compound, system, method, remark, host-core-aligned shift of the valence band maximum (VBM) with doping [eV], Bloch spectral weight of the VB edge [%], C contribution to the valence band maximum [%]
GaAs (space group F-43m) doped with 8.1×10²⁰ cm⁻³ C occupying 3.7% of the Ga sublattice, "periodic array of neutral dopants, at the undoped r2SCAN lattice, no spin-orbit coupling", HSE06 on r2SCAN geometries, not checked against measurements; its carriers are neither clearly free nor bound, -0.025, 97, 0.5